[MACE-MPA-0 (machine-learned potential)] MgPb2SSe2 (space group Immm, No. 71): ΔH_f = -0.75 eV/atom